When a GaRuU(10-10) slab (P-62m) (slab thickness = 5.8 Å) is calculated with DFT-PBEsol, the calculated energy gap is 0.00 eV. In experiments on bulk GaRuU (ZrNiAl type, P-62m), the band gap is 0 eV (a metal, no gap).
When a ZrYAs(1 0 0) slab (P4/nmm) (slab thickness = 4.1 Å) is calculated with AM05, the calculated energy gap is 0.00 eV.
We ran GAM on Ni2PtPdCo2Fe6 (Cm) and found that its calculated energy gap is 0.00 eV.
We ran r²SCAN+SOC on the (11-20) surface of Mg6Pd2Cu (P-3m1) (9.1 Å film) and found that its calculated energy gap is 0.00 eV.